Simulation summary

PBE0-D3(BJ)//ωB97X-D3(BJ) gives the gas-phase dissociative electron attachment e⁻ + V(OH)(OEt)3 → V(OEt)3 + OH⁻ (remark: not checked against measurements) a thermochemical reaction threshold ΔE(0 K) of 2.29 eV. hybrid DFT (HSE06) gives Ag on Zn's site next to interstitial H in wurtzite ZnO [P63mc] (charge +1, spin 1/2, about Cs symmetry, nucleus: O with 4 Zn at 1.96 to 2.04 Å, 3.09 Å from the atom with the most spin) (remark: sensitive to the k-mesh) a local p-channel spin population (PAW-sphere projection) of 0.010 electrons. r²SCAN+rVV10 predicts that isolated W_ad on H:Si(100)-(2×1) (one Si–H bond per dimer atom) (remark: this method missed its lab check on barriers; the search for paths was incomplete; the adatom is metastable, as it's lower once it enters or rearranges the surface; it may sink or react before it hops; it lies within the top layers, so is no ordinary adatom; it has partly or wholly broken a bond of the surface; assumes that the spin changes freely along the path) has an adatom migration barrier for hopping in the most favorable direction of 1.120 eV. ωB97M-V//ωB97X-D3(BJ) gives the gas-phase dissociative ionization e⁻ + P(NH2)(NHtBu)2 → P(NHtBu)2 + NH2⁺ + 2 e⁻ (remark: not checked against measurements) a thermochemical reaction threshold ΔE(0 K) of 14.58 eV.